BeCu2Se4Si (102) surface [I-42m, tetragonal], top layer BeCu2Se4Si, then BeCu2Se4Si by r²SCAN → Cu surface-atom displacement along the outward normal, referenced to the slab center -0.52 angstrom, Be surface-atom displacement along the outward normal, referenced to the slab center -0.52 angstrom, Si surface-atom displacement along the outward normal, referenced to the slab center -0.85 angstrom
La2O3 [P-3m1], Mg migration by the interstitial mechanism, hexagonal, charge +2 by r²SCAN (remark: The lowest form's or the saddle's largest moves, in the smaller cell and then in HSE06, add up to over 0.8 Å, so HSE06's value is less sure; At the saddle that sets its barrier, HSE06 distorts the whole of the smaller supercell about twice as far as r2SCAN does) → E_mig within the (0 0 1) plane 0.71 eV, upper-bound estimate of the three-dimensional migration energy barrier 2.11 eV
CaAl2O4 [P21/c], La on Ca's site, site 4e at 0.0 0.21 0.13 by r2SCAN with HSE06 band edges (remark: further charges may be stable) → number of unpaired electrons in the +1 charge state 0.00, number of unpaired electrons in the 0 charge state 1
BaMoOF4 [Pbcm], (001) surface, ending in half a plane of O over F by r2SCAN+U → O surface-atom displacement along the outward normal, referenced to the slab center -0.12 angstrom